ωB97X-D3(BJ) gives the product complex of the gas-phase abstraction Zn(C2H5)2 + NH2 → Zn(C2H4)(C2H5) + NH3 (doublet) a carbon–hydrogen distance for the bond that the reaction cleaves of 3.18 Å, a Mayer bond order (MBO) of the C–H bond cleaved during the reaction of 0.00, a d(N–H) for the bond formed by the reaction of 1.01 Å and a Mayer bond order (MBO) of the N–H bond created during the reaction of 0.98.
ωB97X-D3(BJ) gives the formation of B(CH2)(CH3)2 and HCl from B(CH3)3 and a free Cl atom via gas-phase abstraction an internuclear separation of the reacting C–H bond in the first reactant of 1.11 Å, a C-H Mayer BO (reacting bond, reactant 1) of 0.91 and a Hirshfeld charge q(C) at the first reactant's reaction site of -0.22 e.
ωB97X-D3(BJ) predicts that the transition state of the gas-phase abstraction Al(CH3CH(CH3)O)(CH3)2 + Cl → Al(CH3CH(CH3)O)(CH2)(CH3) + HCl (doublet path) has a breaking C–H bond length of 1.70 Å, a C–H Mayer BO (bond being broken) of 0.21, a distance between the Cl and H atoms of the bond being made of 1.38 Å and a Mayer bond order of the incipient Cl···H bond of 0.73.
ωB97X-D3(BJ) gives the formation of Sn(CH2)(CH3)3 and HBr from Sn(CH3)4 and a free Br atom via gas-phase abstraction an internuclear separation of the reacting C–H bond in the first reactant of 1.10 Å, a C-H Mayer BO (reacting bond, reactant 1) of 0.95, a Sn Hirshfeld charge (first reactant) of 0.52 e and a Hirshfeld charge q(C) at the first reactant's reaction site of -0.26 e.
ωB97X-D3(BJ) gives the reactant complex of the gas-phase abstraction Nb((CH3)3CN)(N(CH3)2)3 + CH3 → Nb((CH3)3CN)(CH3NCH2)(N(CH3)2)2 + CH4 (doublet) a carbon–hydrogen distance for the bond that the reaction cleaves of 1.10 Å, a Mayer bond order (MBO) of the C–H bond cleaved during the reaction of 0.95, a d(C–H) for the bond formed by the reaction of 3.12 Å and a Mayer bond order (MBO) of the C–H bond created during the reaction of 0.00.
ωB97X-D3(BJ) predicts that the formation of AlH(CH2)(CH3) and CHF3 from AlH(CH3)2 and CF3 via gas-phase abstraction has an internuclear separation of the reacting C–H bond in the first reactant of 1.11 Å, a C-H Mayer BO (reacting bond, reactant 1) of 0.93, an Al Hirshfeld charge (first reactant) of 0.55 e and a Hirshfeld charge q(C) at the first reactant's reaction site of -0.32 e.
ωB97X-D3(BJ) gives the reactant complex of the gas-phase abstraction Cu(iPr-amd) + O → Cu(CH3CH(CH3)NC(CH3)NC(CH3)CH3) + OH (triplet; iPr-amd: N,N'-diisopropylacetamidinate) a carbon–hydrogen distance for the bond that the reaction cleaves of 1.11 Å, a Mayer bond order (MBO) of the C–H bond cleaved during the reaction of 0.91, a d(O–H) for the bond formed by the reaction of 5.40 Å and a Mayer bond order (MBO) of the O–H bond created during the reaction of 0.00.
ωB97X-D3(BJ) predicts that the gas-phase abstraction Co(Me-amd)2 + H → Co(CH3NC(CH3)NCH2)(Me-amd) + H2 (Me-amd: N,N'-dimethylacetamidinate) has an internuclear separation of the reacting C–H bond in the first reactant of 1.10 Å, a C-H Mayer BO (reacting bond, reactant 1) of 0.96, a Co Hirshfeld charge (first reactant) of 0.37 e and a Hirshfeld charge q(C) at the first reactant's reaction site of -0.07 e.
ωB97X-D3(BJ) gives the gas-phase abstraction Ru(cymene)(chd) + OH → Ru(cyclo[C(CH(CH2)(CH3))CHCHC(CH3)CHCH])(chd) + H2O (chd: 1,3-cyclohexadiene, cymene: p-cymene) an internuclear separation of the reacting C–H bond in the first reactant of 1.10 Å, a C-H Mayer BO (reacting bond, reactant 1) of 0.97, a Ru Hirshfeld charge (first reactant) of 0.32 e and a Hirshfeld charge q(C) at the first reactant's reaction site of -0.12 e.
ωB97X-D3(BJ) predicts that the reactant complex of the gas-phase abstraction Ru(cod)(CO)3 + CH3 → Ru(cyclo[CH2CH2CHCHCH2CHCHCH])(CO)3 + CH4 (doublet; cod: 1,5-cyclooctadiene) has a carbon–hydrogen distance for the bond that the reaction cleaves of 1.10 Å, a Mayer bond order (MBO) of the C–H bond cleaved during the reaction of 0.94, a d(C–H) for the bond formed by the reaction of 3.05 Å and a Mayer bond order (MBO) of the C–H bond created during the reaction of 0.00.
ωB97X-D3(BJ) predicts that the transition state of the gas-phase abstraction Rh(MeCp)(chd) + Cl → Rh(cyclo[C(CH2)CHCHCHCH])(chd) + HCl (doublet path; chd: 1,3-cyclohexadiene) has a breaking C–H bond length of 1.26 Å, a C–H Mayer BO (bond being broken) of 0.60, a distance between the Cl and H atoms of the bond being made of 1.66 Å and a Mayer bond order of the incipient Cl···H bond of 0.40.
ωB97X-D3(BJ) gives the reactant complex of the gas-phase abstraction MoO2(acac)2 + CH3 → MoO2(CH3C(O)CHC(CH2)O)(acac) + CH4 (doublet; acac: acetylacetonate) a carbon–hydrogen distance for the bond that the reaction cleaves of 1.10 Å, a Mayer bond order (MBO) of the C–H bond cleaved during the reaction of 0.94, a d(C–H) for the bond formed by the reaction of 2.79 Å and a Mayer bond order (MBO) of the C–H bond created during the reaction of 0.03.